orthorhombic calcium mercury fluoride (Ca₂HgF₆) (space group Immm, No. 71) (-2.4% equibiaxial strain in (001)) was studied in DFT (PBEsol), where its volume equals 13.3 Å³ per atom.

Within MACE-MPA-0 (machine-learned potential), cubic gold silicide (Au₇Si) (space group Fm3̄m, No. 225) is found to have a volume of 17.9 Å³ per atom.

tetragonal intermetallic Ti₄RhAg (space group P4/mmm, No. 123) was studied in rev-vdW-DF2, where its volume equals 16.3 Å³ per atom.

tetragonal intermetallic HfCd (space group P4/nmm, No. 129) was studied in r2SCAN+SOC, where its volume equals 21.3 Å³ per atom.